Simulation summary

formula; symmetry; system; theory; remark; surface energy [J/m²]
A15 Nb3Sb; -; (321) slab; DFT (r2SCAN); -; 2.13
YNiO3; Pnma; (100) surface; DFT (r2SCAN); -; 1.59
Cu2SiTe3; #9; (001) slab; DFT (r2SCAN); may be polar; 0.39
Cs2TeS2; #36; (110) slab; r2SCAN+rVV10; -; 0.29